Calculated properties

compound  symmetry  case  method  remark  result
boron nitride (BN)  F-43m  pure shear stress on the (111) plane in the [11-2] direction  RPBE  -  τ_true(γ = 1.4%) 4.60 GPa; τ_true(γ = 3.5%) 11.2 GPa; τ_true(γ = 7%) 21.4 GPa; τ_true(γ = 10.5%) 30.5 GPa; τ_true(γ = 14%) 38.5 GPa; τ_true(γ = 17.5%) 45.4 GPa
gas-phase dissociative ionization e⁻ + BH(NMe2)2 → B(NMe2)2 + H⁺ + 2 e⁻  -  -  ωB97M-V//ωB97X-D3(BJ)  not checked against measurements  thermodynamic threshold energy at 0 K 18.02 eV
baddeleyite-type hafnium oxide  -  Ta substituting for Hf (TaHf), net charge -1, spin quantum number 1, approx. C1 local symmetry  HSE06 hybrid DFT  -  total spin population on the Hf atoms 0.19 electrons; total spin population on the O atoms 0.53 electrons; total spin population on the Ta atoms 1.28 electrons
tungsten disilicide (WSi2)  I4/mmm  C11b, tension ∥ [001] plus a constant hydrostatic stress σ_h = 2 GPa (tensile), other σ_ij relaxed, σ and ε referenced to the state under σ_h alone  r2SCAN meta-GGA  -  deformation enthalpy at 1% elongation 2.2 meV atom⁻¹; deformation enthalpy at 2.5% elongation 13.1 meV atom⁻¹; deformation enthalpy at 5% elongation 48.4 meV atom⁻¹; deformation enthalpy at 7.5% elongation 100.0 meV atom⁻¹
TiN  Fm-3m  H trapped at a vacancy of N, H next to 6 Ti, including the vacancy's formation, H taken from H2 gas, removed N referred to the pure element  RPBE on rescaled r2SCAN geometries  not checked against measurements  dissolution energy neglecting zero-point vibrations 1.91 eV; solution energy including r2SCAN zero-point energy 1.93 eV
amorphous SiO2 with 4.1 OH groups/nm²  -  surface O atom (bonded to Si, and to Si of the adsorbate; 0.4 Å below the adsorbate-free surface's top heavy atom; one of 2 alike) beside the adsorbed product of the step O-H* + O-SiPh(OMe)2* → (O)2SiPh(OMe)* + MeOH (earlier: SiPh(OMe)3 binds at O-H and loses OMe as MeOH), 0.69 nm⁻² coverage  r2SCAN on r2SCAN+rVV10 geometries  one small patch, and a learned potential made the glass; the surface is metastable, as it has a lower form; the product may have lower forms  Bader atomic charge q(O) in the electronic ground state -1.61 e; Bader charge of O with the core hole (hole charge included) -0.90 e; initial-state O 1s CLS range over like atoms (max − min) 0.27 eV
amorphous InGaZnO4 of low density (5.53 g/cm³)  -  nearest metal to an H on metal at interstitial H (charge -1)  r2SCAN meta-GGA  such values missed their lab check; a learned potential made the glass; some sites include a lasting rearrangement of the glass; most sites probably have a lower form  absolute ⁶⁷Zn C_Q (mean of 15 sites where that metal is Zn) 21.1 MHz; minimum absolute nuclear quadrupole coupling constant C_Q of zinc-67 among 15 sites where that atom is zinc 10.8 MHz; 15-site maximum of the magnitude of C_Q = eQV_zz/h for Zn-67 where the atom in question is Zn 38.1 MHz; 1σ dispersion in the magnitude of C_Q (e²qQ/h) for ⁶⁷Zn over 15 zinc sites 8.8 MHz; size of the quadrupole coupling C_Q of ⁶⁷Zn (mean over the 8 sites where it's bonded to 3 O and 1 H) 22.8 MHz; size of the quadrupole coupling C_Q of ⁶⁷Zn (mean over the 6 sites where it's bonded to 4 O and 1 H) 20.0 MHz
amorphous indium gallium zinc oxide with an atomic ratio of In:Ga:Zn = 2:2:1  -  O atom (bonded to 1 In, 1 Ga and 1 Zn; 2.76 Å from the defect) at interstitial H (charge +1; as a hydroxyl; nearest metals Zn at 2.4 Å, Zn at 2.4 Å, In at 2.7 Å, In at 3.4 Å and Ga at 3.5 Å)  HSE06 on r2SCAN geometries  such values missed their lab check; a learned potential made the glass  ¹⁷O QCC (C_Q) 5.08 MHz
amorphous HfO2 with one added Rh atom  -  charge state +3, E_F at midgap, averaged over the lowest-energy site of each cell  HSE06 on r2SCAN geometries  not checked against measurements; a learned potential made the glass; the glass settled further in some cells  solution energy referenced to the isolated Rh atom -1.87 eV
loss of one H atom from adsorbed N2H4 to the Mo(110) surface, leaving NH2NH* and H*, at a bromine precoverage of 6.2 atoms per nm²  -  A = 1.12 nm²  harmonic transition-state theory on RPBE//rev-vdW-DF2  -  base-10 logarithm of the forward reaction rate constant in s⁻¹ at 200 °C 6.2; base-10 logarithm of the forward reaction rate constant in s⁻¹ at 300 °C 7.4; base-10 logarithm of the forward reaction rate constant in s⁻¹ at 400 °C 8.3; log10(k_rev/s⁻¹) at 300 °C, per site at unit coverages -0.8
the reaction CoCl2* + Si* → CoCl* + SiCl* on Si-terminated CoSi2(111)  -  -  r2SCAN+rVV10//rev-vdW-DF2  the same calculation in rev-vdW-DF2 missed its lab check  activation energy relative to the separately adsorbed reactants 0.58 eV
InF3(01-12) facet  -  reaction In* + 3 F* + PMe3(g) → In vacancy + InF3(PMe3)(g) at a top In atom (originally bonded to 6 F), cell area 1.17 nm²  ωB97M-V//r2SCAN+rVV10  not checked against measurements  overall energy of reaction per atom etched 3.25 eV